Computed values

Q: What does HSE06 hybrid DFT give for a substitutional iron impurity at the gallium site paired with a substitutional magnesium impurity at the gallium site in wurtzite GaN (charge 0, spin 2, about Cs symmetry, nucleus: Mg with 4 N at 2.02 to 2.14 Å, part of the defect, 3.15 Å from the atom with the most spin) (remark: the isotropic part lacks core polarization)?
A: The principal ²⁵Mg hyperfine value (smallest in size) is -0.72 MHz, the principal ²⁵Mg hyperfine value (middle in size) is -0.86 MHz and the principal ²⁵Mg hyperfine value (largest in size) is -1.17 MHz.

Q: What does HSE06 hybrid DFT give for Mg on Hf's site next to Ta on Hf's site in monoclinic HfO2 in P21/c (charge -2, spin 1/2, about C1 symmetry, nucleus: Mg with 6 O at 2.04 to 2.26 Å, part of the defect, 3.15 Å from the atom with the most spin) (remark: the isotropic part lacks core polarization)?
A: The principal ²⁵Mg hyperfine value (smallest in size) is -1.07 MHz, the principal ²⁵Mg hyperfine value (middle in size) is -1.08 MHz and the principal ²⁵Mg hyperfine value (largest in size) is -1.50 MHz.

Q: What does HSE06 hybrid DFT give for Mg on Al's site next to Mg on Al's site in α-Al2O3 in R-3c (charge 0, spin 1, about Ci symmetry, nucleus: Mg with 6 O at 1.90 to 2.25 Å, part of the defect, 2.01 Å from the atom with the most spin, mean of 2 alike) (remark: the isotropic part lacks core polarization)?
A: The principal ²⁵Mg hyperfine value (smallest in size) is 2.05 MHz, the principal ²⁵Mg hyperfine value (middle in size) is 2.21 MHz and the principal ²⁵Mg hyperfine value (largest in size) is 2.81 MHz.

Task: estimate the HSE06 hybrid DFT result for a substitutional nitrogen impurity at the oxygen site paired with an oxygen-site vacancy in periclase (MgO) (charge 0, spin 1/2, about C2v symmetry, nucleus: Mg with 5 O at 2.02 to 2.09 Å, with the most spin, mean of 2 alike) (remark: the isotropic part lacks core polarization).
Answer: principal ²⁵Mg hyperfine value (smallest in size) -12.2 MHz, principal ²⁵Mg hyperfine value (middle in size) -12.2 MHz and principal ²⁵Mg hyperfine value (largest in size) -16.9 MHz